Task: estimate the a learned potential, harmonic, on a structure that the potential relaxed and DFT didn't result for AgSn3 (space group Pmm2).
Answer: frequency of the softest zone-centre optic mode with a machine-learning interatomic potential (negative when imaginary) -28 cm⁻¹, ω_max(Γ) (MLIP, no LO-TO splitting) 129 cm⁻¹, lowest vibrational wavenumber among modes that double the unit cell (machine-learned force field, negative when imaginary) -30 cm⁻¹, largest imaginary phonon frequency from a machine-learning potential (given as negative, 0 if none) -30 cm⁻¹ and highest phonon frequency from a machine-learned interatomic potential 145 cm⁻¹

Q: What does a learned potential, harmonic, on a structure that the potential relaxed and DFT didn't give for B4CN2 (space group R-3m)?
A: The frequency of the softest zone-centre optic mode with a machine-learning interatomic potential (negative when imaginary) is 177 cm⁻¹, the ω_max(Γ) (MLIP, no LO-TO splitting) is 1314 cm⁻¹, the lowest vibrational wavenumber among modes that double the unit cell (machine-learned force field, negative when imaginary) is -431 cm⁻¹, the largest imaginary phonon frequency from a machine-learning potential (given as negative, 0 if none) is -469 cm⁻¹ and the highest phonon frequency from a machine-learned interatomic potential is 1314 cm⁻¹.

Q: What does a learned potential, harmonic, on a structure that the potential relaxed and DFT didn't give for ScRu3B2 (space group P6/mmm) (element: Sc)?
A: The frequency of the softest zone-centre optic mode with a machine-learning interatomic potential (negative when imaginary) is -64 cm⁻¹, the ω_max(Γ) (MLIP, no LO-TO splitting) is 675 cm⁻¹, the lowest vibrational wavenumber among modes that double the unit cell (machine-learned force field, negative when imaginary) is -18 cm⁻¹, the largest imaginary phonon frequency from a machine-learning potential (given as negative, 0 if none) is -64 cm⁻¹ and the highest phonon frequency from a machine-learned interatomic potential is 747 cm⁻¹.

Task: estimate the a learned potential, harmonic, on a structure that the potential relaxed and DFT didn't result for SrNi7 (space group P-3) (element: Sr).
Answer: frequency of the softest zone-centre optic mode with a machine-learning interatomic potential (negative when imaginary) 19 cm⁻¹, ω_max(Γ) (MLIP, no LO-TO splitting) 301 cm⁻¹, lowest vibrational wavenumber among modes that double the unit cell (machine-learned force field, negative when imaginary) 5 cm⁻¹, largest imaginary phonon frequency from a machine-learning potential (given as negative, 0 if none) 0 cm⁻¹, highest phonon frequency from a machine-learned interatomic potential 310 cm⁻¹ and average phonon frequency from a machine-learning interatomic potential 187 cm⁻¹

Task: estimate the a learned potential, harmonic, on a structure that the potential relaxed and DFT didn't result for K2NaSbSeS3 (space group Cm).
Answer: frequency of the softest zone-centre optic mode with a machine-learning interatomic potential (negative when imaginary) 68 cm⁻¹, ω_max(Γ) (MLIP, no LO-TO splitting) 384 cm⁻¹, lowest vibrational wavenumber among modes that double the unit cell (machine-learned force field, negative when imaginary) -7 cm⁻¹ and highest phonon frequency from a machine-learned interatomic potential 402 cm⁻¹

Q: What does a learned potential, harmonic, on a structure that the potential relaxed and DFT didn't give for HfTaWB4 (space group Imm2)?
A: The frequency of the softest zone-centre optic mode with a machine-learning interatomic potential (negative when imaginary) is 145 cm⁻¹, the ω_max(Γ) (MLIP, no LO-TO splitting) is 704 cm⁻¹, the lowest vibrational wavenumber among modes that double the unit cell (machine-learned force field, negative when imaginary) is 92 cm⁻¹, the largest imaginary phonon frequency from a machine-learning potential (given as negative, 0 if none) is 0 cm⁻¹, the highest phonon frequency from a machine-learned interatomic potential is 740 cm⁻¹ and the average phonon frequency from a machine-learning interatomic potential is 414 cm⁻¹.

Q: What does a learned potential, harmonic, on a structure that the potential relaxed and DFT didn't give for SbSe2 (space group P-3m1)?
A: The frequency of the softest zone-centre optic mode with a machine-learning interatomic potential (negative when imaginary) is 118 cm⁻¹, the ω_max(Γ) (MLIP, no LO-TO splitting) is 242 cm⁻¹, the lowest vibrational wavenumber among modes that double the unit cell (machine-learned force field, negative when imaginary) is 26 cm⁻¹, the largest imaginary phonon frequency from a machine-learning potential (given as negative, 0 if none) is 0 cm⁻¹, the highest phonon frequency from a machine-learned interatomic potential is 246 cm⁻¹ and the average phonon frequency from a machine-learning interatomic potential is 116 cm⁻¹.

Task: estimate the a learned potential, harmonic, on a structure that the potential relaxed and DFT didn't result for BaNi10 (space group P-3) (element: Ba).
Answer: frequency of the softest zone-centre optic mode with a machine-learning interatomic potential (negative when imaginary) 13 cm⁻¹, ω_max(Γ) (MLIP, no LO-TO splitting) 301 cm⁻¹, lowest vibrational wavenumber among modes that double the unit cell (machine-learned force field, negative when imaginary) 3 cm⁻¹, largest imaginary phonon frequency from a machine-learning potential (given as negative, 0 if none) 0 cm⁻¹, highest phonon frequency from a machine-learned interatomic potential 305 cm⁻¹ and average phonon frequency from a machine-learning interatomic potential 190 cm⁻¹